Computed values

Crystal & Space group & System & Method & Result \\
\hline
L12 Pt$_3$Zn & Pm$\bar{3}$m & - & DFT (PBE) & density of states within about 0.2 eV of the Fermi level 0.846 states/eV per atom; mean Fermi velocity 4.504 10⁵ m/s \\
CoPd$_3$Fe$_2$ & Amm2 & - & RPBE & density of states within about 0.2 eV of the Fermi level 0.958 states/eV per atom; spin polarisation near the Fermi level -72.11 %; largest spin moment on one atom 2.863 μB \\
elemental gallium & I$\bar{4}$3d & uniaxial strain ∥ [111]: -1.6% & r2SCAN meta-GGA & density of states within about 0.2 eV of the Fermi level 0.369 states/eV per atom; energy relative to the unstrained cell -0.157 meV/atom; uniaxial stress, positive in tension -0.320 GPa \\
Fe$_2$ZrSi$_2$ & I4/mmm & +2.4% biaxial (001) strain at constant perpendicular cell length & DFT (PBEsol) & density of states within about 0.2 eV of the Fermi level 0.732 states/eV per atom; energy relative to the unstrained cell 18.91 meV/atom; mean in-plane stress, positive in tension 9.248 GPa \\